Computed values

Crystal, Space group, Functional, Remark, "E_mix (ref. Cu3VTe4 and Ag3VTe4, both P-43m) [meV/atom]"
Cu2AgVTe4, P-42m, GGA-PBEsol, doubtful: the cell and its end members may not have kept one structure, -4.536